At the HSE06 level, TiIr (space group Cmcm) (on the lattice of VIr) shows a computed band gap of 0.00 eV. As measured, unstrained TiIr (phase not stated) has a band gap of 0 eV (a metal, no gap). At the r²SCAN+rVV10 level, Co2ZrGe2 (space group I4/mmm) shows a computed band gap of 0.00 eV.